{"compound": "BaBiMgF7", "space_group": "P21/c", "method": "r2SCAN", "C46 [GPa]": -6.0}
{"compound": "Sc3Zr", "space_group": "P63/mmc", "method": "r2SCAN", "absorptive part ε2 of the interband dielectric function averaged from 800 to 2500 nm": 29}
{"compound": "RaRhF5", "space_group": "Immm", "method": "r2SCAN shifted to the HSE06 gap", "na(589 nm)": 1.73, "n (E ∥ b, λ = 589 nm)": 1.75, "refractive index nc at 589 nm": 1.67}
{"compound": "Li12Mg3Si4", "space_group": "I-43d", "method": "r2SCAN", "compression modulus [GPa]": 39}
{"compound": "KPtAgH6", "space_group": "P312", "method": "r2SCAN shifted to the HSE06 gap", "direct absorption onset at α = 1 μm⁻¹ [eV]": 3.87, "theoretical absorption onset relative to the band gap [eV]": 0.86, "direct absorption onset at α = 10 μm⁻¹ [eV]": 4.01, "direct-transition absorption coefficient α(589 nm) [per μm]": 0.00, "ideal PCE at 0.5 μm absorber thickness (direct transitions only) [%]": 0.1}
{"compound": "K4Na2BiSb", "space_group": "P-6m2", "method": "r2SCAN", "bandgap (r2SCAN, SOC not included) [eV]": 0.61}
{"compound": "PdAgAuAl", "space_group": "P4mm", "method": "r2SCAN", "ε″ (interband, 0.5 eV)": 79, "ε″ (interband, 0.75 eV)": 37, "ε″ (interband, 1 eV)": 30, "ε″ (interband, 1.25 eV)": 30, "ε″ (interband, 1.5 eV)": 20, "ε″ (interband, 2 eV)": 6.8}
{"compound": "chromium(III) sulfate", "space_group": "R-3", "method": "r2SCAN+U", "net spin moment [μB/atom]": 0.00}